Calculated properties

With HSE, we obtain for Mg_{B} in BN (F-43m, cubic) (S = 1/2 center, net charge 0, symmetry ~C3v) a total spin-up minus spin-down population of the B atoms of -0.02 electrons, a total spin-up minus spin-down population of the Mg atoms of 0.03 electrons and a total spin-up minus spin-down population of the N atoms of 0.99 electrons.
With PBEsol on HSE06 geometries, we obtain for a nearest-neighbor F_{O}–B_{Mg} pair in MgO (Q = +1, S = 1/2, point group ~Cs) a total spin-up minus spin-down population of the B atoms of 0.55 electrons, a total spin-up minus spin-down population of the F atoms of 0.05 electrons, a total spin-up minus spin-down population of the Mg atoms of 0.12 electrons and a total spin-up minus spin-down population of the O atoms of 0.29 electrons.